DFT results

| Formula | Space group | Method | Result |
|---|---|---|---|
| tetragonal Sr2MnNi3Ge4 (strontium manganese nickel germanide) | No. 115 | r2SCAN | n(Mn 3d) per atom summed over filled states 5.6; centroid of the occupied Mn 3d PDOS (EF = 0) -2.99 eV; n(Ni 3d) per atom summed over filled states 8.9; centroid of the occupied Ni 3d PDOS (EF = 0) -1.83 eV; n(Ge 4s) per atom summed over filled states 1.6; centroid of the occupied Ge 4s PDOS (EF = 0) -8.65 eV |
| monoclinic CaWF5 (calcium tungsten fluoride) | No. 15 | r²SCAN+U | maximum sphere-projected spin moment 1.46 Bohr magnetons; average spin splitting in the highest 1 eV of occupied states 0.011 eV; mean spin-splitting energy over the first 1 eV of the unoccupied bands 0.018 eV; ΔE (lowest non-altermagnetic order minus lowest altermagnetic order) 0.0 meV per magnetic atom |
| monoclinic RaAcAgS3 (radium actinium silver sulfide) | No. 12 | r²SCAN+rVV10 | nearest-neighbour Ag–S distance 2.66 Å; nearest-neighbour Ac–S distance 2.93 Å; nearest-neighbour Ra–S distance 3.21 Å |
| Bi2AlCrO6 | R3 | r²SCAN+U | B/G ratio 1.81; speed of sound (longitudinal) 5.29 km s⁻¹; shear-wave speed cs 2.98 km s⁻¹; average acoustic velocity 3.32 km s⁻¹; TD 437 K; minimum lattice contribution to the thermal conductivity 1.2 W/(m·K) |